Calculated properties

Crystal  Symmetry  Case  Method  Remark  Result
AlMo4Se8  F-43m  -  HSE  -  computed electronic band gap 0.90 eV
Sc7Pd2Te2  Imm2  -  r²SCAN  the magnetic order is undecided  largest atom-resolved magnetic moment 0.09 μB; saturation magnetisation μ_0M_s 0.03 T; unsigned degree of spin polarisation at EF 3 %; magnetic energy difference ΔE = E_other − EFM (lowest-energy other order) 1 meV per magnetic atom
Sr2Nb8O11  I4/mmm  -  r²SCAN  -  calculated density 6.53 g/cm³; energy relative to competing phases 50 meV atom⁻¹; cohesive energy per atom 6.62 eV per atom; DOS at EF 0.34 per eV per atom
SrGa2Te2Se2  Cccm  (113)-oriented surface  r2SCAN+rVV10  -  surface energy σ 0.44 J m⁻²
YZrGe  I4/mmm  (001) surface  r²SCAN  -  work function 2.78 eV
ZnCo3Fe8O16  P-4m2  -  r2SCAN+U  -  calculated density 5.20 g/cm³; energy relative to competing phases 8 meV atom⁻¹
KZnAs  P4/nmm  -  HSE  -  computed direct band gap 0.83 eV
Ba16Hf7RuO32  P4/mmm  -  GGA-PBEsol  -  bulk modulus B 120 GPa
NaTl-type NaIn  -  (110)-oriented surface  r²SCAN  -  work function 3.31 eV
Dy4S3Br  P63/mmc  -  r²SCAN  4f moments left out  total magnetic moment per atom 0.00 μ_B/atom
TiWNi6  P-6m2  (0001)-oriented surface  r²SCAN  on the WNi3 side of (0001), S nearest to W, H to Ni  dissociation barrier of adsorbed H2S (r2SCAN) 0.13 eV; TS energy for H2S bond scission calculated with the r2SCAN meta-GGA -0.724 eV
SrZn2As2  Pnma  -  r²SCAN  -  atomic volume 21.9 Å³ per atom
Y36NbW5O72  P-1  -  r²SCAN  -  ΔEf -3.62 eV per atom
ordered GaAl2O5  Pnnm  Mg dopant on an Al site  the study of a defect in DD-RSH-CAM (with r2SCAN's lattice and size correction)  -  donor level below the CBM (DD-RSH-CAM) 6.24 eV; defect acceptor level above the VBM (DD-RSH-CAM) 3.18 eV; depth of the deepest CTL from the closest band edge (DD-RSH-CAM functional) 3.18 eV
MgGa2SnN4  I-42m  -  r2SCAN+rVV10  no self-trapped carrier was found  self-trapping energy for holes 0.00 eV
MgS2O7 (magnesium pyrosulfate)  P-1  -  HSE  -  computed electronic band gap 7.87 eV